Computed values

Pt$_{2}$AuSn$_{4}$ (R-3m) by hybrid DFT (HSE06) → calculated bandgap 0.00 eV
Hf$_{3}$TiC$_{2}$S$_{2}$ (P-3m1), P-3m1 ordering, 5% unlike pairs by DFT (LDA) (remark: doubtful: it includes the strain energy of another functional's geometry) → E$_{f}$ -1.56 eV atom⁻¹